Simulation summary

r²SCAN+rVV10 predicts that InEuI₃ (space group No. 63) has a formation energy of -1.30 eV/atom.
r²SCAN+rVV10 gives CsPbBiTe3 (space group P21/m) a formation energy of -0.60 eV/atom.
r²SCAN gives Ga₂Ni₄Ba₃ (space group No. 12) a formation energy of -0.21 eV/atom.
r²SCAN predicts that CuBa₂GeSi₂ (space group No. 69) has a formation energy of -0.53 eV/atom.
r²SCAN gives Ni₆Sc₅Y (space group No. 65) a formation energy of -0.43 eV/atom.
r²SCAN+U gives Ni₁₇O₃₂As₆ (space group No. 10) a formation energy of -1.37 eV/atom.
r²SCAN gives Cu₃Na₄RbF₁₂ (space group No. 204) a formation energy of -2.40 eV/atom.
r²SCAN gives SnZn₂Rh₄Mg (space group No. 166) a formation energy of -0.56 eV/atom.
r²SCAN gives rubidium hexafluorobromate (space group No. 166) a formation energy of -1.57 eV/atom.
r²SCAN+rVV10 predicts that Ga₃RbI₄ (space group No. 65) has a formation energy of -0.60 eV/atom.
r²SCAN gives Mo₂AcNaO₈ (space group No. 82) a formation energy of -2.64 eV/atom.
r²SCAN gives NiCo₉Cr₂ (space group No. 123) a formation energy of 0.12 eV/atom.